DFT results

Task: estimate the DFT (PBEsol) result for MgPb2S2Se (I4/mmm, #139) (remark: doubtful).
Answer: mean high-frequency relative permittivity 12.80 and directionally averaged long-wavelength refractive index 3.578